First-principles data

Within r2SCAN+SOC, a zirconium dopant on a hafnium site in CaHf2Ir2 (space group I4/mmm, no. 139) (1 out of 10) is found to have a substitution energy E_sub of 0.16 eV.
Within r²SCAN, Zr5TaSb2 (space group C2/c, no. 15) is found to have a density of states N(E) averaged over approximately EF ± 0.4 eV of 0.778 states/eV per atom.
Within BEEF-vdW, Fe2Co3 (10-11) (space group R-3m, no. 166) (4.2 Å thick) (remark: not the ground state) is found to have a density of states N(E) averaged over approximately EF ± 0.2 eV of 1.005 states/eV per atom, a near-EF spin polarization of -70.29 % and a largest local spin magnetic moment μ_spin of 2.778 μ_B.
Within PET-MAD-S 1.6 (machine-learned potential), a neutral vacant silicon site (site 1 of 8) in SiGe (space group R3m, no. 160) (48-atom supercell, Si-rich conditions) is found to have a formation energy of 2.72 eV.
Within r²SCAN, WCr2 (001) (space group I4/mmm, no. 139) (4.4 Å thick) is found to have a density of states N(E) averaged over approximately EF ± 0.2 eV of 0.970 states/eV per atom, a near-EF spin polarization of -41.76 % and a largest local spin magnetic moment μ_spin of 3.317 μ_B.
Measurements on TiSi2 (Cmcm) find a band gap of 0 eV (C49, metallic, no gap). C49-TiSi2 was studied in HSE06, where its theoretical energy band gap equals 0.00 eV.
Within PBEsol, S substituting for Se in Cu2SiSe4 (space group I-42m) (1 in 20) is found to have a substitution energy E_sub of -0.30 eV.
Within SCAN+rVV10, Li2UN2 (10-11) (space group P-3m1, no. 164) (10.5 Å thick) (remark: doubtful: it includes the strain energy of another functional's geometry) is found to have a surface energy per unit area of 0.98 J/m2.